Nb2TiWO8 in Cm, at a pressure of 6 GPa / DFT-PBEsol / DOS within ~0.4 eV of E_F 0.286 states/eV per atom
Nb2CuCo in P4/mmm, uniaxially strained by -3% along [110] / DFT-PBE / DOS within ~0.4 eV of E_F 0.955 states/eV per atom / maximum site-projected spin moment 0.659 μ_B / energy relative to the unstrained structure 1.445 meV/atom / longitudinal stress in uniaxial tension (+) or compression (−) -1.067 GPa
WMo5C6 in Amm2, uniaxially strained by -1.5% along [001] / DFT-PBEsol / DOS within ~0.4 eV of E_F 0.209 states/eV per atom / energy relative to the unstrained structure 4.198 meV/atom / longitudinal stress in uniaxial tension (+) or compression (−) -8.852 GPa
TaNbP2 in P3m1 / DFT (r2SCAN) / DOS within ~0.4 eV of E_F 0.454 states/eV per atom